compound & space group & case & functional & remark & specific surface energy [J/m²] \\
\hline
IrCr & P4/mmm, tetragonal & (110) facet, film 16.8 angstroms in thickness & PBEsol & doubtful: the cells may be in different spin or electronic states, so their differences needn't come from the stated change & 3.4 \\
Ga5Ti2 & P4/mbm, tetragonal & (100) facet, film 4.5 angstroms in thickness & PBEsol & - & 1.7 \\
MoSc2O6 & P4_2/mnm, tetragonal & (001) facet, film 9.3 angstroms in thickness & MACE-MPA-0 (machine-learned potential) & - & 1.1 \\
Mn2Sc2CSi2 & I4/mmm, tetragonal & (100) facet, film 7.5 angstroms in thickness & HSE06 & doubtful: it includes the strain energy of another functional's geometry & 1.8 \\
Pd5Pt2 & C2/m, monoclinic & (001) facet, film 6.1 angstroms in thickness & HSE12s & doubtful: it includes the strain energy of another functional's geometry & 1.5 \\
Zr2TaFe & P4mm & (110) surface, 4.4 Å film & LDA & doubtful: it includes the strain energy of another functional's geometry & 2.1 \\
Mg4Ca3 & I4/mmm, tetragonal & (110) facet, film 7.9 angstroms in thickness & r2SCAN & - & 0.6 \\
Sn2NiAuBa & P4/nmm, tetragonal & (100) facet, film 7.0 angstroms in thickness & r2SCAN+rVV10 & - & 0.9 \\
MoW9Ta2 & P-3m1, trigonal & (10-10) facet, film 11.6 angstroms in thickness & PET-MAD-S 1.6 (machine-learned potential) & - & 3.6 \\
Zn2Pt2La & I4/mmm, tetragonal & (100) facet, film 8.0 angstroms in thickness & HISS & doubtful: it includes the strain energy of another functional's geometry & 1.3 \\
Co2SrGeP & I4mm, tetragonal & (100) facet, film 5.7 angstroms in thickness & r2SCAN+rVV10 & doubtful: it includes the strain energy of another functional's geometry & 1.7 \\
Sr3Ca4Zn & P4/mmm & (110) surface, 11.0 Å film & PBEsol & - & 0.5 \\
HgScRbBr6 & P312, trigonal & (11-20) facet, film 7.1 angstroms in thickness & PBEsol & - & 0.1 \\
Ni5ZrSc4 & P4/mmm, tetragonal & (110) facet, film 6.6 angstroms in thickness & PET-OMat-S (machine-learned potential) & - & 1.3 \\
Y2LaMg2 & Cmcm, orthorhombic & (001) facet, film 11.0 angstroms in thickness & mBEEF & doubtful: it includes the strain energy of another functional's geometry & 0.9 \\
IrPTe & Pca21 & (010) surface, 6.1 Å film & LDA & doubtful: it includes the strain energy of another functional's geometry & 1.0 \\
beta-PbO2 & P4_2/mnm, tetragonal & (110) facet, film 10.6 angstroms in thickness & r2SCAN & - & 0.8 \\
Ti5Zn2Al & I4/mmm & (100) surface, 7.9 Å film & r2SCAN & - & 1.9 \\
ZnCdMg2O4 & I-42m, tetragonal & (100) facet, film 4.7 angstroms in thickness & vdW-DF2 & doubtful: it includes the strain energy of another functional's geometry & 2.2 \\
SnAg2BaS2Se2 & C2, monoclinic & (100) facet, film 4.1 angstroms in thickness & HSE06 & - & 0.3 \\
CuGdOSe & P4/nmm, tetragonal & (100) facet, film 3.9 angstroms in thickness & HISS & doubtful: it includes the strain energy of another functional's geometry & 0.8 \\
Ni2Nb & I4/mmm, tetragonal & (001) facet, film 7.8 angstroms in thickness & HSE06 & doubtful: it includes the strain energy of another functional's geometry & 2.6 \\
MoTa3N4 & P2/m, monoclinic & (110) facet, film 7.5 angstroms in thickness & MACE-MPA-0 (machine-learned potential) & - & 2.0 \\
GaAu2Zr & Fm-3m, cubic & (110) facet, film 11.6 angstroms in thickness & SevenNet-0 (machine-learned potential) & - & 0.8 \\
Ir2NiO6 & P42/mnm & (001) surface, 13.9 Å film & HSE06 & doubtful: it includes the strain energy of another functional's geometry & 1.8 \\
AlV5 & Cmmm, orthorhombic & (100) facet, film 4.3 angstroms in thickness & HSE12s & doubtful: it includes the strain energy of another functional's geometry & 2.6 \\
RhNb & Pmma, orthorhombic & (100) facet, film 13.6 angstroms in thickness & HSE06 & doubtful: it includes the strain energy of another functional's geometry & 2.2 \\
NbBi2NaO6 & P2_1/c, monoclinic & (010) facet, film 12.1 angstroms in thickness & HSE06 & - & 0.4 \\
SrMgGe3 & Cmcm & (110) surface, 8.5 Å film & r2SCAN+rVV10 & doubtful: it includes the strain energy of another functional's geometry & 0.9 \\
TaTi & P4/nmm, tetragonal & (001) facet, film 6.4 angstroms in thickness & r2SCAN+rVV10 & doubtful: it includes the strain energy of another functional's geometry & 1.8 \\
Ni5SrP2 & Immm, orthorhombic & (010) facet, film 12.9 angstroms in thickness & r2SCAN & - & 1.5 \\
Zn2ZrSc & P4/mmm, tetragonal & (110) facet, film 4.6 angstroms in thickness & PBEsol & - & 1.7 \\